First-principles data

r²SCAN+rVV10 run on Hf2TaSe6 (R-3), sheet, 3 layers finished: workfunction = 5.03 eV
r2SCAN meta-GGA run on Hf2MoIn(110) slab (P4/mmm), 4.8 Å film finished: workfunction = 4.48 eV